DFT results

SOGGA predicts that a (010) film of Au4CuGa (about 11 Å thick ({001} on the underlying tetragonal axes), with Pt for the outermost Au) has a workfunction of 5.54 eV.
HSE06 gives the (110) surface of Rh4PdAl5 (space group P4/mmm) (4.2 Å film) (remark: doubtful) a workfunction of 4.77 eV.
PBEsol gives a (101)-oriented surface of Pt4AgCu5 (space group P4/mmm, tetragonal) (film thickness 10.8 Å) a workfunction of 5.04 eV.
PBEsol predicts that a (100)-oriented surface of IrPt (space group P4/nmm, tetragonal) (film thickness 6.8 Å) has a workfunction of 5.14 eV.
HSE06 gives a (110)-oriented surface of RuPtNi2 (space group P4/mmm, tetragonal) (film thickness 7.4 Å) a workfunction of 4.95 eV.
PBEsol predicts that a (110)-oriented surface of ZrAuGa (space group F-43m, cubic) (film thickness 17.6 Å) has a workfunction of 3.96 eV.
GAM gives a film, in (100) orientation, of InSnBi (about 9 Å thick, with mercury in place of the outermost indium) a workfunction of 3.83 eV.
HSE06 predicts that a (110)-oriented surface of RuNi4Ga5 (space group P4/mmm, tetragonal) (film thickness 8.3 Å) has a workfunction of 4.83 eV.
r²SCAN+D3(BJ)+SOC gives a (101)-oriented surface of MoPt5Cu4 (space group P4/mmm, tetragonal) (film thickness 10.9 Å) a workfunction of 4.99 eV.
r2SCAN gives the (010) surface of Zr5C4N (space group Immm) (7.0 Å film) (remark: doubtful) a workfunction of 3.31 eV.
MGGAC predicts that a film, in (010) orientation, of Nb5Ni (around 13 Å thick, {110} surface in the parent cubic setting, substitutional Ta on the outermost Nb sites) has a workfunction of 4.81 eV.
optPBE-vdW gives a (311)-oriented surface of NbMo (space group Fd-3m, cubic) (film thickness 7.7 Å) a workfunction of 4.08 eV.